## dried a-SiO$_2$ with strained, exposed Si sites and 1.4 free OH/nm², HfCl4 adsorbed on a full inhibitor layer of aniline (bound by aniline → C6H6N* + H*; 1.4 per nm²), less one molecule per cell,, 1.45 nm² cell, gas at 10 Pa
transition-state theory on ωB97M-V//r2SCAN+rVV10 results
remark: not checked against measurements; one patch of a glass that a learned potential made; the slab has a lower form; with estimated vibrations
log10 of the equilibrium fractional coverage by the intact molecule, ignoring reactions (250 °C): -0.3

## amorphous Al2O3 with 7.2 OH per nm², tricarbonyl(trimethylenemethane)ruthenium adsorbed on a full inhibitor layer of acetylacetone (enol) (bound by Hacac + OH* → C5H7O2* + H2O; 3.6 per nm²), 1.11 nm² cell, gas at 10 Pa
transition-state theory on r2SCAN+rVV10 results
remark: not checked against measurements; one patch of a glass that a learned potential made; the slab has a lower form; with estimated vibrations
log10 of the equilibrium fractional coverage by the intact molecule, ignoring reactions (250 °C): -8.9